Calculated properties

1. monoclinic SrCaCuF₆ (C2/c): r²SCAN+U site moments (Cu) 0.82 μB
2. triclinic C₁₈H₂₈MnN₆O₂S₂ (P1̄): r²SCAN+rVV10 site moments (Mn) 4.17 μB
3. CaFeSnF6 (P42nm): r²SCAN+U site moments (Fe) 3.42 μB
4. cubic Ni₇Rh (Fm3̄m): r²SCAN site moments (Rh) 0.70 μB
5. trigonal Cs₃AgMg₂Br₉ (P3̄m1): r²SCAN+rVV10 site moments (Ag) 0.27 μB
6. Sr4EuCl10 (I4/mmm): r²SCAN+rVV10 site moments (Eu) 6.90 μB
7. tetragonal MnNi₂Rh (P4/mmm): r²SCAN site moments (Mn) 3.57 μB, site moments (Ni) 0.72 μB, site moments (Rh) 0.46 μB
8. orthorhombic Na₃PuO₄(OH)₂ (Fdd2): r²SCAN site moments (Pu) 1.00 μB
9. monoclinic Fe₂Al (C2/m): r²SCAN site moments (Al) -0.10 μB
10. trigonal Ca₂EuP₂ (P3̄m1): r²SCAN+rVV10 site moments (Eu) 6.85 μB, site moments (P) -0.05 μB
11. cubic MnNiCuZn (F4̄3m): r²SCAN site moments (Mn) 3.74 μB, site moments (Ni) 0.47 μB, site moments (Cu) 0.09 μB, site moments (Zn) -0.04 μB
12. Ti2MnRh3 (P4/mmm): r²SCAN site moments (Mn) 4.07 μB